DFT results

r2SCAN run on Ag2HgGeS4 [Pc] (remark: signs depend on the cell's orientation) finished: r11 = 7.50 pm/V, r21 = -5.37 pm/V, r23 = 5.14 pm/V, r13 = -3.86 pm/V, r62 = -3.65 pm/V, r42 = 3.62 pm/V